{"formula": "Bi2MnZr6", "sg": "P-62m", "xc": "r²SCAN", "shear modulus [GPa]": 51, "Young's modulus [GPa]": 132}
{"formula": "Al4RuFe", "sg": "F222", "xc": "r²SCAN", "largest atomic moment [μB]": 1.32, "magnetisation [T]": 0.00, "lead of parallel spins over the best other order [meV per magnetic atom]": -38}
{"formula": "Zn2InGaAl2Sn2N8", "sg": "Pc", "case": "N vacancy", "xc": "the study of a defect in DD-RSH-CAM (in r2SCAN+rVV10's lattice)", "distance of the anion vacancy's deepest level from a band edge, by DD-RSH-CAM [eV]": 0.26}
{"formula": "W3Sc2O12(011) slab", "sg": "Pbcn", "xc": "r²SCAN", "remark": "perhaps lowered by a distortion", "surface energy [J/m²]": 0.55}
{"formula": "TaHf2N3", "sg": "P-3m1", "xc": "r²SCAN", "shear modulus [GPa]": 160, "Young's modulus [GPa]": 408}
{"formula": "Sc4Ti3O12", "sg": "P-1", "xc": "HSE06", "calculated band gap [eV]": 4.59}
{"formula": "Al4MgCaC4", "sg": "P-3m1", "xc": "r²SCAN", "density [g/cm³]": 3.01, "energy above competing phases [meV/atom]": 5, "cohesive energy [eV/atom]": 5.13}
{"formula": "TiSiSe", "sg": "P4/nmm", "xc": "r2SCAN+rVV10", "density [g/cm³]": 5.28, "energy above competing phases [meV/atom]": -14, "cohesive energy [eV/atom]": 5.12, "states at Fermi level [per eV per atom]": 0.13}
{"formula": "InWV", "sg": "P4/nmm", "xc": "r²SCAN", "volume [Å³ per atom]": 17.8}
{"formula": "Pd5Lu3(310) slab", "sg": "Cmcm", "xc": "r2SCAN+rVV10", "surface energy [J/m²]": 1.74}
{"formula": "Ir2LaGe2", "sg": "P4/nmm", "xc": "r²SCAN", "net moment [μB per atom]": 0.00}
{"formula": "GaFe8(10-13) slab", "sg": "P-3m1", "xc": "r²SCAN", "surface energy [J/m²]": 2.39}
{"formula": "Al2ScLuO6", "sg": "Pmn2_1", "xc": "HSE06", "remark": "without LO-TO splitting", "top optical phonon [cm⁻¹]": 738}
{"formula": "CoTiSi", "sg": "Pnma", "xc": "r²SCAN", "energy of formation [eV per atom]": -0.76}
{"formula": "MgAl2Te4", "sg": "I-4", "xc": "DD-r2SCANH with spin-orbit coupling", "calculated band gap [eV]": 3.10}
{"formula": "V2O5", "sg": "P-3m1", "xc": "r²SCAN", "density [g/cm³]": 2.25, "energy above competing phases [meV/atom]": 62, "cohesive energy [eV/atom]": 5.78, "experiment": "V2O5 (Pmmn): cohesive energy 5.56 eV per atom; V2O5 (orthorhombic, Pmmn): density 3.36 g/cm³"}
{"formula": "CsGaS2O8", "sg": "P-3", "xc": "r2SCAN+rVV10", "net moment [μB per atom]": 0.00}
{"formula": "Ti4HfC4As", "sg": "P-6m2", "xc": "r²SCAN", "energy of formation [eV per atom]": -0.97}
{"formula": "W2Ta3Sb(001) slab", "sg": "P4/nmm", "xc": "r2SCAN+rVV10", "surface energy [J/m²]": 0.42}
{"formula": "KNa2BiO4", "sg": "P2/c", "xc": "r2SCAN+rVV10", "net moment [μB per atom]": 0.00}
{"formula": "LiGeB6", "sg": "Cmce", "xc": "r²SCAN", "energy above competing phases [meV/atom]": -30}
{"formula": "Al3VN4", "sg": "P63/mmc", "case": "(10-10) surface", "xc": "r²SCAN", "surface energy [J/m²]": 2.15}
{"formula": "ordered AgAlTe0.5Se1.5", "sg": "C2", "xc": "r2SCAN+rVV10", "volume [Å³ per atom]": 25.7}
{"formula": "Ti2Os4SnSi", "sg": "P4/mmm", "case": "(001) surface", "xc": "r²SCAN", "surface energy [J/m²]": 2.70}
{"formula": "CsK2Nb3O9", "sg": "P4mm", "xc": "r²SCAN", "density [g/cm³]": 4.61, "cohesive energy [eV/atom]": 5.87}
{"formula": "Nb5InTe3(001) slab", "sg": "Cm", "xc": "r²SCAN", "adsorption energy of whole CH4 in r2SCAN [eV]": -0.12}
{"formula": "Cu49Ni2Ge6(001) slab", "sg": "Cm", "xc": "r²SCAN", "adsorption energy of whole H2O in r2SCAN [eV]": -0.62}
{"formula": "Zn19S18", "sg": "P3m1", "xc": "r²SCAN", "density [g/cm³]": 4.11, "energy above competing phases [meV/atom]": 28, "cohesive energy [eV/atom]": 3.12}
{"formula": "Ta35AgTe5Se5", "sg": "P4", "xc": "r2SCAN+rVV10", "volume [Å³ per atom]": 20.0}
{"formula": "SnBeCuLiS4(110) slab", "sg": "I-4", "xc": "r²SCAN", "surface energy [J/m²]": 0.84}
{"formula": "MoBi12O20", "sg": "I23", "xc": "r2SCAN+rVV10", "largest atomic moment [μB]": 0.78, "magnetisation [T]": 0.00, "lead of parallel spins over the best other order [meV per magnetic atom]": -6}
{"formula": "Ag7Ga6Te13", "sg": "C2", "xc": "r²SCAN", "volume [Å³ per atom]": 30.7}